Relaxed structures from a DFT study of these cases:
- tris(tert-butoxy)(hydroxy)silane adsorbed on a full inhibitor layer of (dimethylamino)trimethylsilane (bound by SiMe3(NMe2) → SiC5H14N* + ½ H2; 2.0 per nm²) on bare Mo(110)
- the reaction Si(OH)(OtBu)3 → Si(OtBu)3* + OH* (Si(OH)(OtBu)3 = tris(tert-butoxy)(hydroxy)silane) at a full inhibitor layer of (dimethylamino)trimethylsilane (bound by SiMe3(NMe2) → SiC5H14N* + ½ H2; 2.0 per nm²) on bare Mo(110)
- the reaction Si(OH)(OtBu)3 → Si(OH)(OtBu)2* + OtBu* (Si(OH)(OtBu)3 = tris(tert-butoxy)(hydroxy)silane) at a full inhibitor layer of (dimethylamino)trimethylsilane (bound by SiMe3(NMe2) → SiC5H14N* + ½ H2; 2.0 per nm²) on bare Mo(110)
- the reaction [C5H14NSi]* + Si(OH)(OtBu)3 → OH* + [C5H14NSi]Si(OtBu)3* (Si(OH)(OtBu)3 = tris(tert-butoxy)(hydroxy)silane) at a full inhibitor layer of (dimethylamino)trimethylsilane (bound by SiMe3(NMe2) → SiC5H14N* + ½ H2; 2.0 per nm²) on bare Mo(110)
- tris(tert-butoxy)(hydroxy)silane adsorbed on a full inhibitor layer of (dimethylamino)trimethylsilane (bound by SiMe3(NMe2) → SiC5H14N* + ½ H2; 2.0 per nm²), less one molecule per cell, on bare Mo(110)
- the reaction Si(OH)(OtBu)3 → Si(OtBu)3* + OH* (Si(OH)(OtBu)3 = tris(tert-butoxy)(hydroxy)silane) at a full inhibitor layer of (dimethylamino)trimethylsilane (bound by SiMe3(NMe2) → SiC5H14N* + ½ H2; 2.0 per nm²), less one molecule per cell, on bare Mo(110)

They can include metastable forms and reference structures, such as a clean host or a free molecule. Learned potentials proposed many of the starting structures, and made any amorphous part.

A slab (C27H70Mo88N3O4Si4), relaxed in r2SCAN+rVV10 with the first 44 atoms held:
196
Lattice="12.9631 0 0 -6.1003 11.8623 0 0 0 30" pbc="T T F"
Mo 6.482 0 6
Mo 9.15 0.539 6
Mo 11.819 1.078 6
Mo 1.525 1.618 6
Mo 4.194 2.157 6
Mo 6.863 2.696 6
Mo 9.532 3.235 6
Mo -0.762 3.774 6
Mo 1.906 4.314 6
Mo 4.575 4.853 6
Mo 7.244 5.392 6
Mo -3.05 5.931 6
Mo -0.381 6.47 6
Mo 2.288 7.01 6
Mo 4.957 7.549 6
Mo 7.625 8.088 6
Mo -2.669 8.627 6
Mo 0 9.166 6
Mo 2.669 9.706 6
Mo 5.338 10.245 6
Mo -4.957 10.784 6
Mo -2.288 11.323 6
Mo 0 0 8.223
Mo 2.669 0.539 8.223
Mo 5.338 1.078 8.223
Mo 8.007 1.618 8.223
Mo 10.676 2.157 8.223
Mo 0.381 2.696 8.223
Mo 3.05 3.235 8.223
Mo 5.719 3.774 8.223
Mo 8.388 4.314 8.223
Mo -1.906 4.853 8.223
Mo 0.763 5.392 8.223
Mo 3.431 5.931 8.223
Mo 6.1 6.47 8.223
Mo 8.769 7.01 8.223
Mo -1.525 7.549 8.223
Mo 1.144 8.088 8.223
Mo 3.813 8.627 8.223
Mo 6.482 9.166 8.223
Mo -3.813 9.706 8.223
Mo -1.144 10.245 8.223
Mo 1.525 10.784 8.223
Mo 4.194 11.323 8.223
Mo 9.144 0.537 10.444
Mo 6.851 2.711 10.443
Mo 1.914 4.29 10.445
Mo -2.692 8.645 10.423
Mo 5.356 10.232 10.432
Mo -2.286 11.32 10.446
Mo 6.491 0.006 10.469
Mo 11.819 1.088 10.468
Mo 1.524 1.62 10.464
Mo 4.196 2.135 10.466
Mo 9.543 3.255 10.478
Mo -0.766 3.798 10.464
Mo 4.581 4.858 10.479
Mo 7.241 5.389 10.477
Mo -3.042 5.936 10.482
Mo -0.396 6.454 10.462
Mo 2.293 7.009 10.454
Mo 4.964 7.547 10.466
Mo 7.614 8.066 10.468
Mo 0.003 9.174 10.462
Mo 2.681 9.716 10.462
Mo -4.955 10.796 10.461
Mo 5.337 1.053 12.578
Mo 8.047 1.578 12.59
Mo 10.77 2.206 12.555
Mo 2.987 3.283 12.611
Mo 5.703 3.756 12.588
Mo 8.398 4.3 12.58
Mo 0.73 5.449 12.579
Mo 3.405 5.958 12.568
Mo 8.752 7.009 12.575
Mo -1.517 7.542 12.586
Mo 1.23 8.17 12.587
Mo 3.822 8.641 12.594
Mo 6.456 9.177 12.583
Mo -3.812 9.672 12.572
Mo -1.091 10.206 12.555
Mo 4.173 11.337 12.613
Mo 6.837 11.852 12.575
Mo 2.682 0.48 12.652
Mo 0.447 2.655 12.676
Mo 6.112 6.488 12.743
Mo 1.533 10.788 12.7
Mo -1.902 4.893 12.844
C 8.678 0.001 14.395
C -0.665 6.251 14.377
H 8.508 1.13 14.534
H -0.711 7.398 14.461
H 3.718 11.779 14.532
C 1.6 2.972 14.64
H 0.428 6.052 14.615
H 2.695 3.262 14.698
H 4.907 3.942 14.663
H 8.494 3.464 14.797
N 2.777 0.295 15.031
H 10.519 2.206 15.011
H -2.819 10.109 14.981
H -1.235 11.844 14.951
H 1.144 3.835 15.147
H 1.588 8.265 15.066
H -4.567 10.435 15.115
H 4.37 1.672 15.184
N 10.37 4.308 15.197
H 8.455 5.218 15.197
O 6.085 6.343 15.162
H 12.385 0.216 15.265
H 3.442 5.722 15.253
H 6.566 3.755 15.36
C 8.934 4.266 15.434
C -3.577 10.763 15.444
C 4.14 0.641 15.458
H -0.942 3.031 15.455
H -3.686 7.292 15.544
H 6.02 7.252 15.532
C 10.946 3.032 15.607
C 5.54 4.044 15.572
H -0.605 9.434 15.622
Si 1.597 1.472 15.726
Si -1.719 5.741 15.797
H 3.022 8.746 15.967
C 0.023 0.551 16.119
H 6.465 1.285 16.13
C 5.418 5.453 16.101
C 1.94 8.621 16.058
C 3.956 5.85 16.216
Si 2.096 11.359 16.158
H 5.13 3.341 16.301
C -2.952 7.045 16.317
H 4.268 0.519 16.543
H 8.698 3.99 16.474
H 3.882 6.896 16.503
H -2.414 7.971 16.541
N 1.301 9.848 16.459
H -3.513 10.637 16.532
C -0.126 9.68 16.587
H -0.607 1.188 16.743
H 10.719 2.811 16.664
H 4.382 10.53 16.743
H -5.827 11.531 16.716
H 1.732 7.816 16.779
O 5.847 8.632 16.769
C 7.161 0.886 16.867
H 10.321 0.401 17.003
H 3.439 5.232 16.957
H -0.595 10.581 16.982
H 7.838 1.703 17.138
H 0.116 4.605 17.072
C 3.708 11.306 17.115
H 9.474 6.74 17.221
C -0.713 5.274 17.314
H 7.195 5.417 17.344
H -0.337 8.854 17.282
C 2.219 1.97 17.446
H 3.139 2.56 17.416
C 6.118 5.536 17.46
H -0.282 6.185 17.742
H 6.608 0.603 17.766
H 1.451 2.589 17.922
H 5.918 6.497 17.935
H 2.389 1.111 18.102
H 5.746 4.747 18.119
H -1.32 4.797 18.089
Si 6.387 9.02 18.139
H 3.524 11.145 18.181
O 7.898 9.494 18.378
H 3.736 7.325 18.533
H 3.145 8.993 18.464
H -2.498 9.21 18.477
H -2.851 10.939 18.611
C 3.378 8.163 19.13
C -2.872 9.987 19.142
H 2.454 7.856 19.626
O 5.642 9.008 19.552
C -4.28 9.654 19.606
H 9.075 7.538 19.73
H -4.917 11.701 19.822
H -2.206 10.061 20.004
C 4.401 8.558 20.174
H 5.185 6.562 20.441
C -4.284 8.335 20.364
H 3.695 10.587 20.38
C -4.864 10.794 20.427
H 7.672 8.071 20.686
H 7.101 10.548 20.785
C 3.918 9.729 21.015
C 4.779 7.372 21.05
H -3.65 8.413 21.249
H -4.222 10.994 21.287
H 3.896 6.999 21.571
H 3.011 9.451 21.553
H 4.679 10.018 21.741
H 5.522 7.662 21.794

A slab (C22H56Mo88N2O4Si3), relaxed in r2SCAN+rVV10 with the first 44 atoms held:
175
Lattice="12.9631 0 0 -6.1003 11.8623 0 0 0 27.5" pbc="T T F"
Mo 6.482 0 6
Mo 9.15 0.539 6
Mo 11.819 1.078 6
Mo 1.525 1.618 6
Mo 4.194 2.157 6
Mo 6.863 2.696 6
Mo 9.532 3.235 6
Mo -0.762 3.774 6
Mo 1.906 4.314 6
Mo 4.575 4.853 6
Mo 7.244 5.392 6
Mo -3.05 5.931 6
Mo -0.381 6.47 6
Mo 2.288 7.01 6
Mo 4.957 7.549 6
Mo 7.625 8.088 6
Mo -2.669 8.627 6
Mo 0 9.166 6
Mo 2.669 9.706 6
Mo 5.338 10.245 6
Mo -4.957 10.784 6
Mo -2.288 11.323 6
Mo 0 0 8.223
Mo 2.669 0.539 8.223
Mo 5.338 1.078 8.223
Mo 8.007 1.618 8.223
Mo 10.676 2.157 8.223
Mo 0.381 2.696 8.223
Mo 3.05 3.235 8.223
Mo 5.719 3.774 8.223
Mo 8.388 4.314 8.223
Mo -1.906 4.853 8.223
Mo 0.763 5.392 8.223
Mo 3.431 5.931 8.223
Mo 6.1 6.47 8.223
Mo 8.769 7.01 8.223
Mo -1.525 7.549 8.223
Mo 1.144 8.088 8.223
Mo 3.813 8.627 8.223
Mo 6.482 9.166 8.223
Mo -3.813 9.706 8.223
Mo -1.144 10.245 8.223
Mo 1.525 10.784 8.223
Mo 4.194 11.323 8.223
Mo -0.76 3.756 10.429
Mo 7.605 8.1 10.435
Mo 6.485 0.002 10.453
Mo 9.147 0.535 10.458
Mo 11.82 1.083 10.459
Mo 1.531 1.624 10.466
Mo 4.196 2.14 10.455
Mo 6.874 2.71 10.465
Mo 9.539 3.232 10.467
Mo 1.903 4.314 10.462
Mo 4.576 4.851 10.455
Mo 7.245 5.401 10.468
Mo 9.896 5.919 10.468
Mo -0.385 6.466 10.476
Mo 2.301 7.032 10.466
Mo 4.958 7.549 10.455
Mo -2.681 8.615 10.475
Mo -0.005 9.164 10.463
Mo 2.668 9.703 10.467
Mo 5.322 10.229 10.467
Mo -4.946 10.801 10.465
Mo -2.285 11.319 10.453
Mo 6.52 9.142 12.542
Mo 12.951 0.011 12.592
Mo 5.337 1.088 12.598
Mo 8.007 1.605 12.564
Mo 10.679 2.173 12.592
Mo 0.404 2.679 12.632
Mo 3.027 3.296 12.603
Mo 5.694 3.778 12.584
Mo -1.938 4.845 12.572
Mo 0.779 5.422 12.576
Mo 3.465 5.978 12.575
Mo 6.129 6.468 12.603
Mo 8.808 6.955 12.618
Mo 1.144 8.087 12.597
Mo -3.814 9.693 12.594
Mo -1.125 10.214 12.562
Mo 1.514 10.783 12.608
Mo 4.185 11.33 12.56
Mo 2.679 0.521 12.671
Mo -1.512 7.586 12.657
Mo 3.796 8.632 12.745
Mo 8.327 4.237 12.775
C -2.673 6.391 14.345
C 1.546 3.199 14.531
H -2.027 5.452 14.519
H 2.645 3.468 14.636
H -2.025 7.167 14.832
H 12.499 0.069 14.965
H 1.073 4.066 15.011
H 4.828 0.397 15.06
N 2.719 0.547 15.064
O 3.999 8.836 15.116
N 8.432 4.253 15.174
H 6.693 6.886 15.217
H 4.902 8.493 15.184
H -2.799 10.389 15.248
H -4.553 10.648 15.222
H 4.211 2.044 15.311
H 9.068 2.24 15.323
H 3.097 5.852 15.322
H -0.045 10.317 15.34
H 10.379 3.421 15.369
H 6.347 4.64 15.354
C 4.04 0.992 15.548
H 6.814 2.941 15.485
Si 1.433 1.698 15.609
Si 8.986 5.925 15.606
C -3.606 11.047 15.593
C 9.358 3.224 15.706
C -0.184 0.786 15.754
H 11.956 1.502 15.817
C 7.1 3.961 15.757
H 7.138 0.645 15.905
H 0.596 6.006 15.908
C 7.498 7.003 15.948
H 7.8 8.053 15.912
C 3.323 5.743 16.389
C -0.049 10.055 16.404
H 0.035 8.97 16.478
O 2.345 10.357 16.455
H 4.131 0.842 16.632
H 3.386 4.678 16.617
H 4.303 6.192 16.582
Si 3.196 8.996 16.569
H 12.809 0.222 16.688
H -3.612 11.039 16.695
H 9.332 3.202 16.804
O 2.151 7.801 16.833
H -0.997 10.372 16.843
H 7.121 4.042 16.855
H 7.107 6.781 16.947
H 6.629 9.885 16.915
C 7.15 0.384 16.967
C 0.864 5.857 16.959
C 1.11 10.734 17.116
H 0.821 4.793 17.197
H -2.164 5.269 17.22
C 2.251 6.423 17.225
H 4.605 11.576 17.181
C 9.868 5.836 17.268
H 6.258 0.789 17.447
H 8.03 0.842 17.424
C 1.819 2.112 17.415
H 2.691 2.755 17.545
H 0.132 6.385 17.574
H -2.84 6.855 17.577
O 4.31 8.965 17.749
H 0.96 2.626 17.857
H 1.981 1.204 18.005
C 6.562 9.717 17.992
H 9.242 5.405 18.055
H 6.898 8.702 18.203
C 4.667 11.341 18.243
C 5.129 9.906 18.469
H 7.232 10.418 18.495
C 1.112 10.331 18.589
H 11.475 0.167 18.711
C 2.589 6.34 18.71
H 1.224 9.252 18.695
H 3.687 11.51 18.683
H 3.563 6.79 18.906
H 2.61 5.295 19.029
H 0.161 10.621 19.041
H 1.908 10.827 19.145
H 1.835 6.865 19.301
C 5.006 9.535 19.941
H 5.332 8.505 20.099
H 3.968 9.622 20.268
H 5.622 10.194 20.556

A slab (C22H56Mo88N2O4Si3), relaxed in r2SCAN+rVV10 with the first 44 atoms held:
175
Lattice="12.9631 0 0 -6.1003 11.8623 0 0 0 27.5" pbc="T T F"
Mo 6.482 0 6
Mo 9.15 0.539 6
Mo 11.819 1.078 6
Mo 1.525 1.618 6
Mo 4.194 2.157 6
Mo 6.863 2.696 6
Mo 9.532 3.235 6
Mo -0.762 3.774 6
Mo 1.906 4.314 6
Mo 4.575 4.853 6
Mo 7.244 5.392 6
Mo -3.05 5.931 6
Mo -0.381 6.47 6
Mo 2.288 7.01 6
Mo 4.957 7.549 6
Mo 7.625 8.088 6
Mo -2.669 8.627 6
Mo 0 9.166 6
Mo 2.669 9.706 6
Mo 5.338 10.245 6
Mo -4.957 10.784 6
Mo -2.288 11.323 6
Mo 0 0 8.223
Mo 2.669 0.539 8.223
Mo 5.338 1.078 8.223
Mo 8.007 1.618 8.223
Mo 10.676 2.157 8.223
Mo 0.381 2.696 8.223
Mo 3.05 3.235 8.223
Mo 5.719 3.774 8.223
Mo 8.388 4.314 8.223
Mo -1.906 4.853 8.223
Mo 0.763 5.392 8.223
Mo 3.431 5.931 8.223
Mo 6.1 6.47 8.223
Mo 8.769 7.01 8.223
Mo -1.525 7.549 8.223
Mo 1.144 8.088 8.223
Mo 3.813 8.627 8.223
Mo 6.482 9.166 8.223
Mo -3.813 9.706 8.223
Mo -1.144 10.245 8.223
Mo 1.525 10.784 8.223
Mo 4.194 11.323 8.223
Mo -0.76 3.757 10.429
Mo 4.961 7.546 10.447
Mo 7.605 8.1 10.432
Mo 6.48 0.008 10.455
Mo 9.144 0.537 10.455
Mo 11.818 1.083 10.461
Mo 1.529 1.621 10.468
Mo 4.193 2.141 10.463
Mo 6.874 2.712 10.468
Mo 9.537 3.231 10.467
Mo 1.901 4.311 10.469
Mo 4.573 4.847 10.456
Mo 7.249 5.397 10.47
Mo 9.893 5.922 10.472
Mo -0.384 6.469 10.478
Mo 2.29 7.018 10.453
Mo -2.679 8.617 10.474
Mo -0.001 9.168 10.463
Mo 2.669 9.708 10.458
Mo 5.337 10.244 10.457
Mo -4.944 10.797 10.472
Mo -2.283 11.32 10.454
Mo 12.953 0.017 12.596
Mo 5.339 1.084 12.598
Mo 8.014 1.608 12.577
Mo 10.673 2.171 12.588
Mo 0.397 2.671 12.642
Mo 3.021 3.296 12.614
Mo 5.695 3.781 12.591
Mo -1.94 4.841 12.574
Mo 0.781 5.425 12.573
Mo 3.456 5.979 12.592
Mo 6.115 6.48 12.584
Mo 8.809 6.97 12.624
Mo -1.508 7.59 12.643
Mo 1.154 8.082 12.614
Mo 3.812 8.634 12.594
Mo 6.493 9.148 12.575
Mo -3.816 9.693 12.59
Mo -1.121 10.222 12.571
Mo 1.531 10.776 12.608
Mo 4.182 11.316 12.588
Mo 2.682 0.519 12.687
Mo 8.318 4.257 12.776
C -2.643 6.405 14.324
C 1.514 3.185 14.536
H -2.018 5.453 14.509
H 2.604 3.484 14.664
H -1.971 7.173 14.795
H 12.514 0.006 14.94
H 1.012 4.037 15.018
H 4.842 0.4 15.093
N 2.729 0.543 15.074
N 8.394 4.355 15.18
H 4.536 9.703 15.215
H 4.215 2.052 15.304
H 6.838 7.241 15.318
H -2.751 10.397 15.283
H -4.515 10.623 15.251
H 8.905 2.306 15.353
H 10.286 3.406 15.392
H 6.345 4.899 15.37
H 6.679 3.161 15.465
C 4.047 1.004 15.56
Si 1.414 1.672 15.617
Si 9.039 5.996 15.634
H 3.89 6.441 15.595
H 0.351 10.499 15.621
C -3.574 11.042 15.616
C -0.177 0.705 15.748
C 9.254 3.274 15.726
H 1.369 6.309 15.726
H 11.94 1.391 15.847
C 7.042 4.152 15.755
C 7.671 7.202 16.023
H 8.098 8.209 16.046
O 4.748 9.522 16.147
H 7.227 0.894 16.275
H 4.13 0.876 16.647
H 12.83 0.094 16.656
C 3.933 6.209 16.665
C 0.248 10.236 16.679
H -3.585 11.048 16.717
H 9.221 3.261 16.822
H 4.005 5.124 16.782
C 1.43 6.118 16.803
H 0.405 9.162 16.774
H 7.066 4.208 16.854
H 1.425 5.04 16.976
H 7.276 6.989 17.022
H -0.767 10.479 17.003
O 2.591 10.737 17.016
H 4.838 6.666 17.074
O 2.561 8.149 17.122
H -2.077 5.222 17.16
Si 3.539 9.435 17.235
C 7.175 0.643 17.337
C -2.979 5.831 17.251
H 0.549 6.554 17.281
C 1.789 2.156 17.399
C 2.695 6.744 17.373
H 2.664 2.803 17.49
C 1.267 11.005 17.513
H -2.668 6.833 17.564
H 6.637 9.884 17.613
H 6.208 0.965 17.731
H 0.932 2.704 17.804
H 7.964 1.185 17.863
H 4.932 11.85 17.93
H 1.94 1.283 18.042
H 9.37 5.418 18.056
O 4.25 9.362 18.701
C 6.631 9.762 18.697
C 2.779 6.5 18.876
H 6.818 8.71 18.921
C 1.156 10.617 18.985
C 5.006 11.658 19.001
H 2.827 5.428 19.081
H 1.331 9.547 19.117
H 7.437 10.356 19.134
H 3.661 6.984 19.295
C 5.283 10.182 19.275
H 11.908 0.413 19.412
H 1.895 6.907 19.371
H 0.156 10.85 19.357
H 10.165 0.098 19.463
H 1.885 11.163 19.586
C 5.237 9.904 20.772
H 5.414 8.844 20.962
H 4.257 10.168 21.173
H 5.999 10.485 21.295

A slab (C22H56Mo88N2O4Si3), relaxed in r2SCAN+rVV10 with the first 44 atoms held:
175
Lattice="12.9631 0 0 -6.1003 11.8623 0 0 0 27.5" pbc="T T F"
Mo 6.482 0 6
Mo 9.15 0.539 6
Mo 11.819 1.078 6
Mo 1.525 1.618 6
Mo 4.194 2.157 6
Mo 6.863 2.696 6
Mo 9.532 3.235 6
Mo -0.762 3.774 6
Mo 1.906 4.314 6
Mo 4.575 4.853 6
Mo 7.244 5.392 6
Mo -3.05 5.931 6
Mo -0.381 6.47 6
Mo 2.288 7.01 6
Mo 4.957 7.549 6
Mo 7.625 8.088 6
Mo -2.669 8.627 6
Mo 0 9.166 6
Mo 2.669 9.706 6
Mo 5.338 10.245 6
Mo -4.957 10.784 6
Mo -2.288 11.323 6
Mo 0 0 8.223
Mo 2.669 0.539 8.223
Mo 5.338 1.078 8.223
Mo 8.007 1.618 8.223
Mo 10.676 2.157 8.223
Mo 0.381 2.696 8.223
Mo 3.05 3.235 8.223
Mo 5.719 3.774 8.223
Mo 8.388 4.314 8.223
Mo -1.906 4.853 8.223
Mo 0.763 5.392 8.223
Mo 3.431 5.931 8.223
Mo 6.1 6.47 8.223
Mo 8.769 7.01 8.223
Mo -1.525 7.549 8.223
Mo 1.144 8.088 8.223
Mo 3.813 8.627 8.223
Mo 6.482 9.166 8.223
Mo -3.813 9.706 8.223
Mo -1.144 10.245 8.223
Mo 1.525 10.784 8.223
Mo 4.194 11.323 8.223
Mo 9.138 0.538 10.448
Mo 4.198 2.127 10.449
Mo -0.754 3.757 10.432
Mo 1.905 4.301 10.437
Mo 4.571 4.851 10.446
Mo 7.597 8.106 10.433
Mo 11.815 1.084 10.451
Mo 1.53 1.623 10.451
Mo 6.87 2.705 10.467
Mo 9.532 3.238 10.453
Mo 7.242 5.407 10.472
Mo 9.898 5.931 10.472
Mo -0.376 6.471 10.515
Mo 2.295 7.013 10.484
Mo 4.958 7.56 10.457
Mo -2.688 8.611 10.459
Mo -0.021 9.149 10.481
Mo 2.674 9.71 10.484
Mo 5.322 10.239 10.452
Mo -4.945 10.796 10.45
Mo -2.287 11.309 10.451
Mo 0.382 11.859 10.458
Mo 0.022 0.017 12.532
Mo 5.318 1.101 12.6
Mo 7.99 1.619 12.557
Mo 10.682 2.189 12.57
Mo 3.02 3.293 12.555
Mo 5.688 3.772 12.579
Mo -2.01 4.775 12.569
Mo 0.734 5.369 12.621
Mo 3.486 5.971 12.577
Mo 6.131 6.467 12.584
Mo 8.834 6.949 12.636
Mo 6.529 9.145 12.562
Mo -3.792 9.669 12.575
Mo -1.156 10.195 12.569
Mo 1.489 10.791 12.625
Mo 4.198 11.34 12.611
Mo 2.625 0.525 12.669
Mo 0.403 2.693 12.656
Mo 1.25 8.166 12.745
Mo 3.825 8.645 12.72
Mo 8.289 4.232 12.768
Mo -1.532 7.567 12.754
O 0.147 6.895 14.039
C -2.712 6.282 14.38
C 1.606 3.329 14.499
H 2.72 3.594 14.517
H -1.983 5.391 14.495
H 5.017 11.535 14.51
H 4.753 0.339 14.806
H 1.179 4.236 14.948
H 2.728 5.661 14.878
H -2.128 7.081 14.897
N 2.668 0.666 15.038
H 0.436 7.029 14.971
H 3.225 11.487 14.965
Si 2.126 8.888 15.092
H 6.328 9.512 15.052
H 4.294 2.019 15.184
N 8.297 4.161 15.175
H -3.162 10.434 15.202
H 12.442 0.862 15.343
H 8.609 2.074 15.251
H 10.095 3.037 15.319
O 3.789 9.048 15.323
H -0.957 10.294 15.3
H -4.83 10.984 15.319
C 4.254 11.419 15.325
C 4.064 0.972 15.396
H 6.511 3.073 15.392
H 6.286 4.827 15.368
H 6.96 7.063 15.429
C -3.809 11.219 15.607
Si 1.622 1.97 15.744
C 9.058 2.987 15.661
C 6.931 4.026 15.732
Si 9.05 5.729 15.688
H 4.063 6.516 15.672
C 3.209 5.858 15.846
O 1.561 10.208 15.926
H 10.518 0.417 15.971
C 4.491 10.104 16.046
H 6.561 0.617 16.13
O 1.612 7.656 16.135
C 5.934 9.661 16.067
C -0.066 1.365 16.191
H 3.568 4.907 16.245
C 7.747 6.954 16.177
H 8.225 7.935 16.264
H -0.76 8.838 16.269
C -0.794 9.93 16.317
H 4.261 0.762 16.449
H -0.685 2.243 16.407
H 0.424 5.379 16.351
H 6.009 8.716 16.601
H 6.557 10.398 16.574
H -3.719 11.214 16.706
H 9.033 2.925 16.759
H 6.947 4.032 16.833
C 2.223 6.529 16.791
H -1.634 10.22 16.949
C 0.519 10.45 16.878
C 6.656 0.1 17.086
H -0.075 0.713 17.068
H -2.06 4.746 17.078
H 7.302 6.703 17.145
C 1.044 5.656 17.207
C 10.047 5.402 17.251
C 2.407 2.348 17.424
H 3.3 2.975 17.397
H 7.62 0.378 17.519
C 4.051 10.285 17.499
H -2.527 6.358 17.615
H 3.078 10.752 17.555
H 1.384 4.747 17.697
H 5.872 0.432 17.77
H 3.895 7.483 17.767
H 2.68 1.409 17.916
H 0.415 6.214 17.904
C 2.995 6.937 18.043
H 4.036 9.347 18.047
H 4.778 10.944 17.981
H 1.671 2.825 18.073
H 9.444 4.969 18.055
H 0.714 8.68 18.109
C 0.73 9.759 18.23
H 3.303 6.034 18.575
H 2.394 7.544 18.718
H 1.658 10.053 18.717
H -0.096 10.044 18.887

A slab (C22H56Mo88N2O4Si3), relaxed in r2SCAN+rVV10 with the first 44 atoms held:
175
Lattice="12.9631 0 0 -6.1003 11.8623 0 0 0 27.5" pbc="T T F"
Mo 6.482 0 6
Mo 9.15 0.539 6
Mo 11.819 1.078 6
Mo 1.525 1.618 6
Mo 4.194 2.157 6
Mo 6.863 2.696 6
Mo 9.532 3.235 6
Mo -0.762 3.774 6
Mo 1.906 4.314 6
Mo 4.575 4.853 6
Mo 7.244 5.392 6
Mo -3.05 5.931 6
Mo -0.381 6.47 6
Mo 2.288 7.01 6
Mo 4.957 7.549 6
Mo 7.625 8.088 6
Mo -2.669 8.627 6
Mo 0 9.166 6
Mo 2.669 9.706 6
Mo 5.338 10.245 6
Mo -4.957 10.784 6
Mo -2.288 11.323 6
Mo 0 0 8.223
Mo 2.669 0.539 8.223
Mo 5.338 1.078 8.223
Mo 8.007 1.618 8.223
Mo 10.676 2.157 8.223
Mo 0.381 2.696 8.223
Mo 3.05 3.235 8.223
Mo 5.719 3.774 8.223
Mo 8.388 4.314 8.223
Mo -1.906 4.853 8.223
Mo 0.763 5.392 8.223
Mo 3.431 5.931 8.223
Mo 6.1 6.47 8.223
Mo 8.769 7.01 8.223
Mo -1.525 7.549 8.223
Mo 1.144 8.088 8.223
Mo 3.813 8.627 8.223
Mo 6.482 9.166 8.223
Mo -3.813 9.706 8.223
Mo -1.144 10.245 8.223
Mo 1.525 10.784 8.223
Mo 4.194 11.323 8.223
Mo 4.201 2.129 10.441
Mo 1.902 4.306 10.435
Mo 4.577 4.86 10.443
Mo 4.98 7.545 10.421
Mo 7.602 8.107 10.43
Mo 6.478 0.001 10.462
Mo 9.13 0.523 10.474
Mo 11.808 1.077 10.457
Mo 1.531 1.619 10.462
Mo 6.875 2.709 10.465
Mo 9.537 3.233 10.457
Mo -0.743 3.761 10.451
Mo 7.256 5.4 10.464
Mo 9.899 5.926 10.473
Mo -0.392 6.467 10.49
Mo 2.288 7.017 10.48
Mo -2.687 8.613 10.462
Mo -0.002 9.165 10.477
Mo 2.673 9.736 10.457
Mo 5.319 10.234 10.471
Mo -4.95 10.796 10.461
Mo -2.286 11.31 10.457
Mo 3.034 3.31 12.536
Mo 0.003 0.013 12.553
Mo 5.31 1.111 12.578
Mo 7.997 1.604 12.559
Mo 10.665 2.176 12.579
Mo 0.389 2.7 12.647
Mo 5.701 3.788 12.572
Mo -2.004 4.784 12.578
Mo 3.508 5.985 12.576
Mo 6.123 6.497 12.58
Mo 8.831 6.963 12.627
Mo 1.211 8.105 12.566
Mo 6.503 9.149 12.584
Mo -3.813 9.694 12.576
Mo -1.174 10.219 12.571
Mo 2.618 0.556 12.689
Mo 0.765 5.368 12.658
Mo -1.531 7.55 12.719
Mo 3.782 8.646 12.705
Mo 1.506 10.759 12.725
Mo 4.208 11.311 12.665
Mo 8.288 4.247 12.774
O 0.234 6.974 14.055
C 1.609 3.516 14.422
C -2.708 6.321 14.373
H 2.74 3.736 14.452
H -2.036 5.391 14.518
H 1.223 4.461 14.846
H 4.955 11.525 14.771
H 4.701 0.521 14.884
H -2.087 7.088 14.89
H 0.72 7.163 14.904
H -1.076 10.492 14.854
N 2.62 0.85 15.073
Si 2.803 8.913 15.082
O 1.528 10.076 15.077
N 8.285 4.256 15.178
H 6.817 0.622 15.348
H -0.633 1.246 15.282
H 4.256 2.19 15.261
H 8.692 2.19 15.273
H 6.255 4.869 15.334
H 3.215 5.483 15.268
H -3.272 10.613 15.275
H 3.243 11.586 15.334
H 6.527 3.122 15.407
H 10.124 3.213 15.383
H 6.864 7.184 15.386
H -4.919 11.211 15.381
C 4.01 1.146 15.464
H 6.282 9.706 15.573
Si 1.58 2.194 15.718
C 9.081 3.121 15.696
C 6.918 4.095 15.723
Si 8.993 5.853 15.665
H -0.759 8.951 15.679
C -3.892 11.424 15.666
C 4.281 11.616 15.653
C -0.747 10.036 15.799
O 1.975 7.683 15.935
H 4.394 6.535 16.046
H 10.567 0.735 16.081
C -0.138 1.688 16.143
C 7.668 7.077 16.117
C 3.536 5.884 16.233
H 8.139 8.061 16.198
C 0.646 10.486 16.182
C 6.91 0.13 16.321
H -0.682 2.608 16.388
H 0.737 5.409 16.36
O 3.769 9.361 16.359
H 4.178 0.931 16.526
C 6.02 10.009 16.592
H -1.471 10.315 16.566
C 4.58 10.491 16.641
H 7.896 0.357 16.725
H 9.028 3.063 16.793
H 6.922 4.132 16.824
H -3.803 11.439 16.766
H 3.861 5.057 16.867
C 2.427 6.695 16.889
H 6.713 10.779 16.927
H 6.17 0.539 17.011
H -0.196 1.021 17.004
H -2.128 4.956 17.134
H 7.238 6.828 17.094
C 1.172 5.899 17.232
H 6.124 9.142 17.244
C 9.954 5.59 17.265
C 2.329 2.59 17.404
H 3.274 3.131 17.397
C 0.947 9.844 17.536
H -2.659 6.566 17.617
H 0.42 6.58 17.64
H 0.609 8.813 17.566
H 2.002 9.868 17.775
H 2.489 1.65 17.944
H 1.609 3.161 17.99
H 1.387 5.146 17.987
H 3.863 7.867 18.031
H 9.341 5.16 18.062
C 4.273 10.972 18.064
H 3.283 11.421 18.137
C 2.977 7.263 18.202
H 0.399 10.41 18.294
H 5.004 11.727 18.362
H 2.236 7.857 18.735
H 3.244 6.415 18.838
H 4.331 10.138 18.767
